{"formula": "silver copper zinc oxide (AgCu4ZnO8)", "sg": "No. 8", "case": "(201) slab", "xc": "r2SCAN meta-GGA", "surface energy [J/m2]": 0.90}
{"formula": "ordered Ge0.375Si0.625", "sg": "No. 51", "xc": "HSE06 hybrid DFT", "calculated band gap [eV]": 0.76}
{"formula": "silver titanium tantalum oxide (AgTiTaO5)", "sg": "No. 2", "case": "(001) slab", "xc": "r2SCAN meta-GGA", "ionization energy [eV]": 6.28}
{"formula": "cesium beryllium iodide (Cs2BeI4)", "sg": "No. 62", "xc": "r2SCAN+rVV10", "net moment [μB/atom]": 0.00}
{"formula": "(11-20)-oriented Cd3TeSe2 surface", "sg": "No. 156", "xc": "r2SCAN+rVV10", "ionization energy [eV]": 5.71}
{"formula": "magnesium hafnium nitride (MgHfN2)", "sg": "No. 227", "case": "nonmagnetic calculation", "xc": "HSE06 hybrid DFT", "volume [Å³/atom]": 11.2}
{"formula": "SrCa15SmCu31O64", "sg": "No. 1", "xc": "r2SCAN+U", "volume [Å³/atom]": 11.1}
{"formula": "palladium silver arsenide (Pd11Ag24As)", "sg": "No. 8", "xc": "r2SCAN meta-GGA", "energy of formation [eV/atom]": -0.07}